At the r2SCAN level, mode I cleavage on (110) in Pb (Fm-3m) (cleaved between atomic layers spaced 1.77 Å apart) shows a decohesion energy without relaxation at a separation of 1.4 Å beyond the equilibrium interplanar spacing of 0.483 J/m^2, a decohesion energy without relaxation at a separation of 1.9 Å beyond the equilibrium interplanar spacing of 0.632 J/m^2, a decohesion energy without relaxation at a separation of 2.6 Å beyond the equilibrium interplanar spacing of 0.764 J/m^2, a decohesion energy without relaxation at a separation of 3.6 Å beyond the equilibrium interplanar spacing of 0.848 J/m^2 and an ideal work of separation (rigid, fully separated) of 0.883 J/m^2.
According to r2SCAN, (10-10) cleavage through a layer of substitutional C on N sites in AlN (P63mc) (wurtzite phase, C areal density 1.62 nm⁻², i.e. 1 per 4 in-plane primitive cells, no net charge, cleavage between atomic layers separated by 1.79 Å, mixed Al/N termination on each side) has an ideal work of separation (rigid, fully separated) of 5.807 J/m^2.
According to r2SCAN, mode I cleavage on (111) in RuTi (Pm-3m) (cleaved between atomic layers 0.89 Å apart, one surface Ti-terminated and the other Ru-terminated) (remark: r2SCAN probably overstates the clean faces' magnetism) has a decohesion energy without relaxation at a separation of 0.15 Å beyond the equilibrium interplanar spacing of 0.143 J/m^2, a decohesion energy without relaxation at a separation of 0.3 Å beyond the equilibrium interplanar spacing of 0.505 J/m^2, a decohesion energy without relaxation at a separation of 0.45 Å beyond the equilibrium interplanar spacing of 0.999 J/m^2, a decohesion energy without relaxation at a separation of 0.6 Å beyond the equilibrium interplanar spacing of 1.559 J/m^2, a decohesion energy without relaxation at a separation of 0.66 Å beyond the equilibrium interplanar spacing of 1.789 J/m^2 and a decohesion energy without relaxation at a separation of 0.8 Å beyond the equilibrium interplanar spacing of 2.323 J/m^2.
At the r2SCAN level, (100) cleavage through a layer of interstitial H in Ir (Fm-3m) (H areal density 27.08 nm⁻², i.e. 2 per 2D primitive cell, uncharged cell, interlayer spacing 1.92 Å at the cut) (remark: the guests by themselves already part the crystal) shows a decohesion energy without relaxation at a separation of 0.25 Å beyond the equilibrium interplanar spacing of 0.004 J/m^2, a decohesion energy without relaxation at a separation of 0.45 Å beyond the equilibrium interplanar spacing of 0.019 J/m^2, a decohesion energy without relaxation at a separation of 0.56 Å beyond the equilibrium interplanar spacing of 0.027 J/m^2, a decohesion energy without relaxation at a separation of 0.65 Å beyond the equilibrium interplanar spacing of 0.035 J/m^2, a decohesion energy without relaxation at a separation of 0.9 Å beyond the equilibrium interplanar spacing of 0.053 J/m^2 and a decohesion energy without relaxation at a separation of 1.4 Å beyond the equilibrium interplanar spacing of 0.080 J/m^2.